r2SCAN+rVV10 gives the I4/mcm CoSn<sub>2</sub>(101)/P6<sub>3</sub>mc AlN(11-20) interface, lattice match 4 (remark: this method failed a lab check: work of separation) an ideal work of separation (W<sub>sep</sub>) of 1.07 J/m^2.
r2SCAN+rVV10 predicts that the P4<sub>1</sub>32 Nb<sub>3</sub>Al<sub>2</sub>C(100)/P-6m2 WC(10-10) interface has an ideal work of separation (W<sub>sep</sub>) of 3.96 J/m^2, a minimum atom–atom distance between film and substrate of 1.51 Å and a Φ(Nb<sub>3</sub>Al<sub>2</sub>C) − Φ(WC) of -1.40 eV.
r2SCAN+rVV10 gives Im-3m Nb(110) on Fm-3m Ca(100) an ideal work of separation (W<sub>sep</sub>) of 1.77 J/m^2, a minimum atom–atom distance between film and substrate of 3.05 Å and a Φ(Nb) − Φ(Ca) of 1.85 eV.
r2SCAN+rVV10 predicts that I-42d CuAlSe2(110) on Fd-3m Si(100), fit 3 has an ideal work of separation (W<sub>sep</sub>) of 1.03 J/m^2, a minimum atom–atom distance between film and substrate of 2.25 Å and an interface dipole Δ of -0.134 eV.
r2SCAN+rVV10 gives the P4/nmm SrHCl(001)/Fd-3m Ge(110) interface, lattice match 3 an ideal work of separation (W<sub>sep</sub>) of 0.186 J/m^2, a minimum atom–atom distance between film and substrate of 3.19 Å and an interface dipole Δ of -0.0808 eV.
r2SCAN+rVV10 gives the Im-3m Na(110)/P4<sub>2</sub>/mnm IrO<sub>2</sub>(101) interface an ideal work of separation (W<sub>sep</sub>) of 2.07 J/m^2, a minimum atom–atom distance between film and substrate of 2.20 Å and a Φ(Na) − Φ(IrO<sub>2</sub>) of -2.49 eV.
r2SCAN+rVV10 gives the Fm-3m LaTe(100)/Fm-3m Cu(111) interface, lattice match 2 an ideal work of separation (W<sub>sep</sub>) of 1.63 J/m^2, a minimum atom–atom distance between film and substrate of 2.72 Å and a Φ(LaTe) − Φ(Cu) of -2.04 eV.
r2SCAN+rVV10 predicts that the Fd-3m YNi<sub>2</sub>(111)/F-43m BP(110) interface (remark: this method failed a lab check: work of separation) has an ideal work of separation (W<sub>sep</sub>) of 3.02 J/m^2.
r2SCAN+rVV10 gives the P4/nmm SrTiN<sub>2</sub>(001)/I-42d CuInS<sub>2</sub>(110) interface an ideal work of separation (W<sub>sep</sub>) of 0.925 J/m^2, a minimum atom–atom distance between film and substrate of 1.90 Å and an interface dipole Δ of -2.23 eV.
r2SCAN+rVV10 gives the Pnma GeS(100)/Fm-3m PbS(111) interface an ideal work of separation (W<sub>sep</sub>) of 0.321 J/m^2, a minimum atom–atom distance between film and substrate of 3.38 Å and an interface dipole Δ of -0.0226 eV.
r2SCAN+rVV10 predicts that the Fm-3m HfO<sub>2</sub>(110)/I-4 ZnGa<sub>2</sub>S<sub>4</sub>(100) interface has an ideal work of separation (W<sub>sep</sub>) of 0.312 J/m^2, a minimum atom–atom distance between film and substrate of 2.80 Å and an interface dipole Δ of 0.393 eV.
r2SCAN+rVV10 gives the P-4m2 AlInAs<sub>2</sub>(100) [zincblende (110)]/Pnnm RuSb<sub>2</sub>(010) interface an ideal work of separation (W<sub>sep</sub>) of 1.40 J/m^2, a minimum atom–atom distance between film and substrate of 2.58 Å and an interface dipole Δ of 0.202 eV.
r2SCAN+rVV10 predicts that the P6<sub>3</sub>/mmc MoS<sub>2</sub>(0001)/P2<sub>1</sub>2<sub>1</sub>2<sub>1</sub> BaGeO<sub>3</sub>(001) interface has an ideal work of separation (W<sub>sep</sub>) of 0.342 J/m^2, a minimum atom–atom distance between film and substrate of 3.01 Å and an interface dipole Δ of 0.460 eV.
r2SCAN+rVV10 predicts that the P2<sub>1</sub>/c SrBiO<sub>3</sub>(10-1)/F-43m AlSb(110) interface has an ideal work of separation (W<sub>sep</sub>) of 2.29 J/m^2, a minimum atom–atom distance between film and substrate of 1.72 Å and an interface dipole Δ of -1.26 eV.
r2SCAN+rVV10 gives the Fm-3m Cu(111)/Cmcm NbB(001) interface an ideal work of separation (W<sub>sep</sub>) of 3.55 J/m^2, a minimum atom–atom distance between film and substrate of 2.10 Å and a Φ(Cu) − Φ(NbB) of 1.48 eV.
r2SCAN+rVV10 predicts that the P-3m1 Ta<sub>2</sub>C(0001)/R3m InSe(0001) interface, lattice match 2 (remark: this method failed a lab check: work of separation) has an ideal work of separation (W<sub>sep</sub>) of 1.99 J/m^2.
r2SCAN+rVV10 gives Pt(111) in contact with M′-fergusonite-type YTaO<sub>4</sub>(−111) (remark: this method failed a lab check: a work of adhesion's change between two substrates) a separation work of 1.09 J/m^2, a W<sub>ad</sub> (capped at 2γ_metal) of 1.09 J/m^2 and a contact angle θ of 119 deg.
r2SCAN+rVV10 predicts that the Pm-3m HoHg(111)/R-3 NiTiO<sub>3</sub>(0001) interface (remark: this method failed a lab check: work of separation) has an ideal work of separation (W<sub>sep</sub>) of 3.79 J/m^2.
r2SCAN+rVV10 gives the Fm-3m Pt(100)/P4<sub>2</sub>/mnm RuO<sub>2</sub>(110) interface an ideal work of separation (W<sub>sep</sub>) of 2.08 J/m^2, a minimum atom–atom distance between film and substrate of 1.92 Å and a Φ(Pt) − Φ(RuO<sub>2</sub>) of 0.338 eV.
r2SCAN+rVV10 gives the Fm-3m Au(100)/Cmcm Sr<sub>2</sub>Ta<sub>2</sub>O<sub>7</sub>(010) interface, lattice match 2 (remark: this method failed a lab check: work of separation) an ideal work of separation (W<sub>sep</sub>) of 0.656 J/m^2.
r2SCAN+rVV10 gives the P-4m2 AlInAs<sub>2</sub>(100) [zincblende (110)]/F-43m ZnTe(110) interface an ideal work of separation (W<sub>sep</sub>) of 1.30 J/m^2, a minimum atom–atom distance between film and substrate of 2.42 Å and an interface dipole Δ of 0.110 eV.
r2SCAN+rVV10 gives the P6<sub>3</sub>mc CdSe(10-10)/I4<sub>1</sub>/a BaMoO<sub>4</sub>(101) interface an ideal work of separation (W<sub>sep</sub>) of 0.474 J/m^2, a minimum atom–atom distance between film and substrate of 2.27 Å and an interface dipole Δ of 1.79 eV.
r2SCAN+rVV10 gives the P6/mmm LaGa<sub>2</sub>(0001)/P6<sub>3</sub>/mmc GaSe(0001) interface (remark: this method failed a lab check: work of separation) an ideal work of separation (W<sub>sep</sub>) of 1.31 J/m^2.
r2SCAN+rVV10 predicts that Fm-3m Pb(111) on I4/m Hf5Te4(110), fit 2 has an ideal work of separation (W<sub>sep</sub>) of 0.880 J/m^2, a minimum atom–atom distance between film and substrate of 3.06 Å and a Φ(Pb) − Φ(Hf<sub>5</sub>Te<sub>4</sub>) of 0.345 eV.
r2SCAN+rVV10 predicts that the Im-3 IrP<sub>3</sub>(100)/Pm-3m CsPbCl<sub>3</sub>(100) interface has an ideal work of separation (W<sub>sep</sub>) of 0.324 J/m^2, a minimum atom–atom distance between film and substrate of 2.97 Å and an interface dipole Δ of 0.175 eV.
r2SCAN+rVV10 gives the C2/m NbTe<sub>2</sub>(20-1)/F-43m CdS(110) interface (remark: this method failed a lab check: work of separation) an ideal work of separation (W<sub>sep</sub>) of 0.264 J/m^2.
r2SCAN+rVV10 predicts that the Pm-3m TbHg(110)/Fm-3m BaF<sub>2</sub>(111) interface, lattice match 2 (remark: this method failed a lab check: work of separation) has an ideal work of separation (W<sub>sep</sub>) of 0.951 J/m^2.
r2SCAN+rVV10 gives Pbcm CaNb2O4(100) on Pnma SrZrO3(010) an ideal work of separation (W<sub>sep</sub>) of 1.04 J/m^2, a minimum atom–atom distance between film and substrate of 2.11 Å and an interface dipole Δ of 1.07 eV.
r2SCAN+rVV10 predicts that Fm-3m CaS(100) on I4/mmm La2O2Te(102) has an ideal work of separation (W<sub>sep</sub>) of 0.809 J/m^2, a minimum atom–atom distance between film and substrate of 2.32 Å and an interface dipole Δ of 0.344 eV.
r2SCAN+rVV10 predicts that the P6<sub>3</sub>/mmc Zr(0001)/Pnma LaFeO<sub>3</sub>(110) interface (remark: this method failed a lab check: work of separation) has an ideal work of separation (W<sub>sep</sub>) of 3.10 J/m^2.
r2SCAN+rVV10 predicts that In(101) on Ta2O5(111) (B-type pentoxide structure) (remark: this method failed a lab check: a work of adhesion's change between two substrates) has a separation work of 0.440 J/m^2, a W<sub>ad</sub> (capped at 2γ_metal) of 0.438 J/m^2 and a contact angle θ of 98.8 deg.
r2SCAN+rVV10 predicts that Pt(111) in contact with valentinite-type Sb<sub>2</sub>O<sub>3</sub>(100) (remark: this method failed a lab check: a work of adhesion's change between two substrates) has a separation work of 0.990 J/m^2, a W<sub>ad</sub> (capped at 2γ_metal) of 0.993 J/m^2 and a contact angle θ of 122 deg.